Computed values

r2SCAN meta-GGA run on cubic BiPtSe (#198) finished: volume = 22.9 Å³ per atom
r2SCAN+U run on monoclinic Fe2MgO14Sr6W (#5) finished: volume = 12.9 Å³ per atom
r2SCAN meta-GGA run on orthorhombic AgAsNa4Se (#74) finished: volume = 24.1 Å³ per atom
r2SCAN meta-GGA run on NaGdAg3Ir3(SO4)8 (C2) finished: volume = 12.6 Å³ per atom